Computed values

Within ωB97M-V/C-PCM//B3LYP-D4, the aqueous cleavage of the Si-O bond of Si(OH)2F-OSi(OH)3 (a cluster model of SiO2) by HF with acetic acid (3 further explicit waters, etchant at 1 mol/L, its parts already together, associative path) (remark: this method missed its lab check) is found to have a Δ‡G at 25 °C (greatest increase from the reactants or any preceding local minimum) of 38.6 kJ mol⁻¹ and a log10 of the Eyring rate constant per bond (s⁻¹) at 25 °C and 1 M preassociated etchant of 6.0.
the wet-etch step in which aqueous HF2⁻ breaks the Si-Sn bond of the SiGeSn cluster model SiH3-SnH3 (3 extra explicit H2O, [etchant] = 1 M, associative pathway) was studied in ωB97M-V/SMD//B3LYP-D4 (remark: this method missed its lab check), where its Δ‡G at 25 °C (greatest increase from the reactants or any preceding local minimum) equals 59.9 kJ mol⁻¹, its log10 of the per-bond transition state theory rate in s⁻¹ at 25 °C in 1 M etchant equals 2.3 and its log k2 (Eyring, per bond, k2 in M⁻¹ s⁻¹, 25 °C, infinite dilution) equals 2.3.
Within PBE0-D3(BJ)/SMD//B3LYP-D4, the aqueous reaction of HF with B(OH)F-OSi(OH)3 (a model cluster for borosilicate glass) that breaks the B–O bond (3 extra explicit H2O, [etchant] = 1 M, associative pathway) (remark: this method missed its lab check) is found to have a Δ‡G at 25 °C (greatest increase from the reactants or any preceding local minimum, counting those off the path) of 50.6 kJ mol⁻¹ and a log10 of the per-bond transition state theory rate in s⁻¹ at 25 °C in 1 M etchant of 3.9.
P–O bond cleavage in PO(OH)2-OSi(OH)3 (a cluster model of phosphosilicate glass) by H3PO4 in aqueous solution (3 more waters included explicitly, 1 mol dm⁻³ etchant, proceeds directly with no adduct) was studied in PBE0-D3(BJ)/SMD//B3LYP-D4 (remark: this method missed its lab check), where its Δ‡G at 25 °C (greatest increase from the reactants or any preceding local minimum) equals 154.4 kJ mol⁻¹ and its log10 of the per-bond transition state theory rate in s⁻¹ at 25 °C in 1 M etchant equals -14.3.
HCl-induced splitting of Ga(OH)2(H2O)-OGa(OH)2(H2O) (Ga2O3 model cluster) at its Ga–O bond under aqueous conditions (explicit solvation by 3 extra waters, 1 molar etchant in preassociated form, bond from metal to entering group formed first) was studied in r2SCAN-D4/SMD//B3LYP-D4 (remark: this method missed its lab check; the metal has fewer neighbors than in many solids, so may react far more easily than its film; the metal may hold too few waters; ωB97M-V's barriers on metals are below measured ones; forms with a further bridge, which can be much lower, were left out), where its Δ‡G at 25 °C (greatest increase from the reactants or any preceding local minimum) equals 28.1 kJ mol⁻¹ and its log10 of the Eyring rate constant per bond (s⁻¹) at 25 °C and 1 M preassociated etchant equals 7.9.
Within PBE0-D3(BJ)/SMD//B3LYP-D4, Ge-Ge bond cleavage by HF in the germanium cluster model Ge(GeH3)2F-GeH3 in water (3 more waters included explicitly, 1 mol dm⁻³ etchant, proceeds directly with no adduct) (remark: this method missed its lab check; ωB97M-V's barriers for Ge and SiGe are far above those from measured etch rates) is found to have a Δ‡G at 25 °C (greatest increase from the reactants or any preceding local minimum) of 152.2 kJ mol⁻¹ and a log10 of the per-bond transition state theory rate in s⁻¹ at 25 °C in 1 M etchant of -13.9.
Within ωB97M-V/C-PCM//B3LYP-D4, aqueous-phase scission of the indium–nitrogen bond in In(OH)F(H2O)-NHIn(OH)2(H2O) (a molecular model for InN) by the F⁻ ion (3 extra explicit H2O, [etchant] = 1 M, incoming ligand coordinates to the metal first) (remark: this method missed its lab check; the metal has fewer neighbors than in many solids, so may react far more easily than its film; the metal may hold too few waters; ωB97M-V's barriers on metals are below measured ones; forms with a further bridge, which can be much lower, were left out) is found to have a Δ‡G at 25 °C (greatest increase from the reactants or any preceding local minimum) of 69.9 kJ mol⁻¹ and a log10 of the per-bond transition state theory rate in s⁻¹ at 25 °C in 1 M etchant of 0.5.
Within ωB97M-V/SMD//B3LYP-D4, the aqueous oxidation of the Si-Si bond of Si(SiH3)(SnH3)(OH)-SiH3 (a cluster model of SiGeSn) by HO2⁻ (3 further explicit waters, etchant at 1 mol/L, multistep oxidation) (remark: this method missed its lab check; a lower path may exist) is found to have a Δ‡G at 25 °C (greatest increase from the reactants or any preceding local minimum) of 51.2 kJ mol⁻¹, a log10 of the per-bond transition state theory rate in s⁻¹ at 25 °C in 1 M etchant of 3.8 and a log k2 (Eyring, per bond, k2 in M⁻¹ s⁻¹, 25 °C, infinite dilution) of 6.6.
Within ωB97M-V/C-PCM//B3LYP-D4, Si-H scission by NH3 (aq., Si(SiH3)3-H cluster for Si) (3 more waters included explicitly, 1 mol dm⁻³ etchant, proceeds directly with no adduct) (remark: this method missed its lab check) is found to have a Δ‡G at 25 °C (greatest increase from the reactants or any preceding local minimum) of 172.4 kJ mol⁻¹ and a log10 of the per-bond transition state theory rate in s⁻¹ at 25 °C in 1 M etchant of -17.4.
the aqueous cleavage of the Si-H bond of SiH(GeH3)F-H (a cluster model of SiGe) by HF2⁻ (3 further explicit waters, etchant at 1 mol/L, associative path) was studied in ωB97M-V/C-PCM//B3LYP-D4 (remark: this method missed its lab check), where its Δ‡G at 25 °C (greatest increase from the reactants or any preceding local minimum) equals 62.0 kJ mol⁻¹ and its log10 of the per-bond transition state theory rate in s⁻¹ at 25 °C in 1 M etchant equals 1.9.
the aqueous cleavage of the Si-O bond of SiH-O at a corner of the cage Si4O6, whose other corners bear H (a cluster model of hydrogen silsesquioxane) by water (helped by H3PO4) (3 further explicit waters, etchant at 1 mol/L, an alternative to the lowest path found, associative path) was studied in r2SCAN-D4/SMD//B3LYP-D4 (remark: this method missed its lab check), where its Δ‡G at 25 °C (greatest increase from the reactants or any preceding local minimum) equals 42.1 kJ mol⁻¹.
Within PBE0-D3(BJ)/SMD//B3LYP-D4, the splitting of the Si–Cl bond in SiH2(SiH3)–Cl (a cluster mimicking Si after halogen-based etching) by molecular water under aqueous conditions (pure water, 3 explicit water molecules added, via the associative pathway) (remark: this method missed its lab check; rough, as its top isn't a saddle) is found to have a Δ‡G at 25 °C (greatest increase from the reactants or any preceding local minimum) of 24.4 kJ mol⁻¹ and a log10 of the Eyring rate constant per bond (s⁻¹) in pure water at 25 °C of 8.5.
the oxidation of the Ge–H bond in GeF3-H by H2O2 in aqueous solution (stepwise oxidation mechanism, 3 additional explicit waters, etchant concentration 1 mol/L) was studied in LC-ωPBE-D3(BJ)/SMD//B3LYP-D4 (remark: this method missed its lab check; ωB97M-V's barriers for Ge and SiGe are far above those from measured etch rates), where its Δ‡G at 25 °C (greatest increase from the reactants or any preceding local minimum) equals 135.6 kJ mol⁻¹ and its log10 of the per-bond transition state theory rate in s⁻¹ at 25 °C in 1 M etchant equals -11.0.
Within ωB97M-V/C-PCM//B3LYP-D4, the aqueous scission of the niobium–oxygen bond in NbO(OH)2-ONbO(OH)2 (a molecular model for Nb2O5) by HF in the presence of H3O⁺ (explicit solvation by 3 extra waters, 1 molar etchant in preassociated form, bond from metal to entering group formed first) (remark: this method missed its lab check; the metal has fewer neighbors than in many solids, so may react far more easily than its film; the metal may hold too few waters; ωB97M-V's barriers on metals are below measured ones; forms with a further bridge, which can be much lower, were left out) is found to have a Δ‡G at 25 °C (greatest increase from the reactants or any preceding local minimum) of 36.4 kJ mol⁻¹ and a log10 of the Eyring rate constant per bond (s⁻¹) at 25 °C and 1 M preassociated etchant of 6.4.
aqueous Si-O scission with H3PO4 as the etching species (SiF3-OGe(OH)3 cluster for SiGe oxide) (3 extra explicit H2O, [etchant] = 1 M, associative pathway) was studied in PBE0-D3(BJ)/SMD//B3LYP-D4 (remark: this method missed its lab check), where its Δ‡G at 25 °C (greatest increase from the reactants or any preceding local minimum) equals 35.6 kJ mol⁻¹ and its log10 of the per-bond transition state theory rate in s⁻¹ at 25 °C in 1 M etchant equals 6.6.
the oxidation of the Ga–Sb bond in the GaSb cluster model Ga(OH)2(H2O)-SbH2 by H2O2 in aqueous solution (stepwise oxidation mechanism, 3 additional explicit waters, etchant concentration 1 mol/L) was studied in PBE0-D3(BJ)/SMD//B3LYP-D4 (remark: this method missed its lab check; B3LYP-D4 and ωB97M-V disagree, so the saddle may be misplaced; the metal has fewer neighbors than in many solids, so may react far more easily than its film; the metal may hold too few waters; ωB97M-V's barriers on metals are below measured ones), where its Δ‡G at 25 °C (greatest increase from the reactants or any preceding local minimum) equals 94.7 kJ mol⁻¹ and its log10 of the per-bond transition state theory rate in s⁻¹ at 25 °C in 1 M etchant equals -3.8.
the breaking of the Si-Si bond by HF in aqueous solution (SiGe modeled as the cluster SiH2(OH)-Si(GeH3)3) (3 extra explicit H2O, [etchant] = 1 M, associative pathway) was studied in LC-ωPBE-D3(BJ)/SMD//B3LYP-D4 (remark: this method missed its lab check), where its Δ‡G at 25 °C (greatest increase from the reactants or any preceding local minimum) equals 85.9 kJ mol⁻¹ and its log10 of the per-bond transition state theory rate in s⁻¹ at 25 °C in 1 M etchant equals -2.3.
Within r2SCAN-D4/SMD//B3LYP-D4, the wet-etch step in which aqueous OH⁻ breaks the Ga-As bond of the GaAs cluster model Ga(OH)2(H2O)-AsH2 (3 additional explicit water molecules, 1 M etchant, hydrolysis) (remark: this method missed its lab check; the metal has fewer neighbors than in many solids, so may react far more easily than its film; the metal may hold too few waters; ωB97M-V's barriers on metals are below measured ones) is found to have a Δ‡G at 25 °C (greatest increase from the reactants or any preceding local minimum) of 80.9 kJ mol⁻¹ and a log10 of the per-bond transition state theory rate in s⁻¹ at 25 °C in 1 M etchant of -1.4.
aqueous-phase scission of the boron–nitrogen bond in B(OH)2-NHSiH3 (a molecular model for SiBN) by the F⁻ ion (explicit solvation by 3 further H2O, 1 mol dm⁻³ etchant, associative mechanism as an alternative to the lowest route found) was studied in r2SCAN-D4/SMD//B3LYP-D4 (remark: this method missed its lab check), where its Δ‡G at 25 °C (greatest increase from the reactants or any preceding local minimum) equals 66.9 kJ mol⁻¹.
the aqueous cleavage of the Si-Si bond of Si(SiH3)2(OH)-SiH3 (a cluster model of silicon) by F⁻ (6 further explicit waters, etchant at 1 mol/L, an alternative to the lowest path found, associative path) was studied in ωB97M-V/SMD//B3LYP-D4 (remark: this method missed its lab check), where its Δ‡G at 25 °C (greatest increase from the reactants or any preceding local minimum) equals 63.7 kJ mol⁻¹.
Within PBE0-D3(BJ)/SMD//B3LYP-D4, the aqueous cleavage of the Ga-N bond of [Ga(OH)3-NH2]⁻ (a cluster model of GaN in an alkali) by OH⁻ (3 further explicit waters, etchant at 1 mol/L, hydrolysis) (remark: this method missed its lab check; continuum solvation is poor at so high a charge; the metal has fewer neighbors than in many solids, so may react far more easily than its film; the metal may hold too few waters; ωB97M-V's barriers on metals are below measured ones) is found to have a Δ‡G at 25 °C (greatest increase from the reactants or any preceding local minimum) of 19.6 kJ mol⁻¹ and a log10 of the per-bond transition state theory rate in s⁻¹ at 25 °C in 1 M etchant of 9.4.
Within r2SCAN-D4/SMD//B3LYP-D4, hydrolytic cleavage of the silicon–nitrogen bond of the SiCN model compound Si(NH2)3-NHCH3 facilitated by aqueous H3PO4 (associative pathway, second alternative to the lowest one located, 3 additional explicit waters, etchant concentration 1 mol/L) (remark: this method missed its lab check; ωB97M-V's Si-N barriers are far below those from measured etch rates) is found to have a Δ‡G at 25 °C (greatest increase from the reactants or any preceding local minimum) of 48.7 kJ mol⁻¹.
Within ωB97M-V/SMD//B3LYP-D4, the aqueous oxidation of the Si-Si bond of SiH(SiH3)2-SiH3 (a cluster model of silicon) by peracetic acid with HF (3 further explicit waters, etchant at 1 mol/L, its parts already together, one-step oxidation) (remark: this method missed its lab check) is found to have a Δ‡G at 25 °C (greatest increase from the reactants or any preceding local minimum) of 119.1 kJ mol⁻¹ and a log10 of the Eyring rate constant per bond (s⁻¹) at 25 °C and 1 M preassociated etchant of -8.1.
Within PBE0-D3(BJ)/SMD//B3LYP-D4, the reaction of Si(OH)3-OH with NH3 in water that breaks the Si-O bond (explicit solvation by 3 further H2O, 1 mol dm⁻³ etchant, associative mechanism as an alternative to the lowest route found) (remark: this method missed its lab check) is found to have a Δ‡G at 25 °C (greatest increase from the reactants or any preceding local minimum) of 106.7 kJ mol⁻¹.